Crystal	Symmetry	Functional	Electron effective mass [electron masses]
dipotassium hexafluorostannate (K₂SnF₆)	Fm3̄m, #225	LDA	0.69
TlInF2	Amm2	PBEsol	0.43